Simulation summary

Compound & System & Theory & Solute-to-nearest-Al distance for the Mo solute [angstrom] & Solute-to-nearest-Cu distance for the Mo solute [angstrom] & net atomic charge of the Mo solute (Bader) [e] & Site volume of the Mo solute from Voronoi tessellation [Å³] \\
\hline
θ-CuAl₂ with Mo substituted on Cu sites at the (112)[11̄0] symmetric tilt grain boundary & lowest-energy site, one solute atom per 0.83 nm² & DFT-r2SCAN & 2.54 & 2.65 & -2.18 & 14.6 \\